Calculated properties

Q: What does PBEsol give for the (010) surface of Ca2In (space group Pnma) (10.6 Å film)?
A: The work function φ is 3.14 eV.

Task: estimate the HSE06 result for TiZr2O6(100) (space group P4_2/mnm) (slab thickness = 9.5 Å).
Answer: surface formation energy 1.01 J m-2

Q: What does LDA give for the point defect As_{Sn} (next to 2 Ge and 2 Si) in ordered Sn0.25Ge0.625Si0.125 (space group Pm) (dopant: As, 25%)?
A: The electronic density of states near the Fermi level (within about 0.4 eV) is 0.207 states/eV per atom.

Q: What does LDA give for Hf3Co2Ge4(010) (space group C2/m) (slab thickness = 7.9 Å)?
A: The electronic density of states near the Fermi level (within about 0.2 eV) is 0.807 states/eV per atom, the spin polarisation near the Fermi level is -8.21 % and the largest atomic spin magnetic moment is 0.491 μB.

Q: What does HSE06 give for the point defect Vac_{Au}^{0} (site 2 of 2) in CuAu3Ba2 (space group Fmmm) (pure-element reservoirs, 36-atom supercell) (remark: doubtful: it includes the strain energy of another functional's geometry)?
A: The defect formation enthalpy ΔH_f is 1.17 eV.

Task: estimate the r2SCAN result for Co16Ru3FeZr4 (space group P-43m).
Answer: volumetric mass density 8.948 g/cc, mean distance to the closest neighbouring atom 2.516 angstrom, length of lattice vector a 6.763 angstrom, mean bond length at the Fe site for 16-fold coordination 2.835 angstrom and mean bond length at the Ru site for 16-fold coordination 2.836 angstrom

Q: What does rev-vdW-DF2 give for GeSe (space group P3m1)?
A: The electronic density of states near the Fermi level (within about 0.4 eV) is 0.103 states/eV per atom.

Q: What does PBEsol+D3(BJ) give for Al8Cd2As7PS2 (space group Pm) (remark: doubtful)?
A: The electron effective mass m* is 0.34 m_0.